DFT results

* TmAgW$_2$O$_8$ (C2/m): hybrid DFT (HSE06) (remark: 4f levels left out) theoretical band gap 4.49 eV
* DyICl$_2$ (Cmcm): optB88-vdW (remark: 4f levels left out) theoretical band gap 2.45 eV
* zinc diazide (Zn(N$_3$)$_2$) (C2): hybrid DFT (HSE06) theoretical band gap 4.98 eV
* Cu2GeTeS2 (Imm2): TASK theoretical band gap 0.58 eV
* La5RhGa2 (Pbam): r2SCAN+rVV10 theoretical band gap 0.00 eV
* PtTeBr2 (P-1), start: r²SCAN: GW (G0W0 from r2SCAN) theoretical band gap 1.34 eV
* TlSe-type thallium indium telluride: hybrid DFT (HSE06) theoretical band gap 1.14 eV [expt.: band gap 0.86 eV (indirect)]
* GaAl2P3 (Imm2): hybrid DFT (HSE06) theoretical band gap 2.28 eV
* BaY2ZnO5 (I4/mcm): DD-r2SCANH with spin-orbit coupling theoretical band gap 5.84 eV
* titanite (calcium titanosilicate) (C2/c): DD-r2SCANH theoretical band gap 5.73 eV
* In$_2$HfS$_3$ (P2$_1$/m): DFT (r2SCAN) theoretical band gap 0.31 eV
* Th4B2C4O (C2/m): DFT (r2SCAN) theoretical band gap 0.00 eV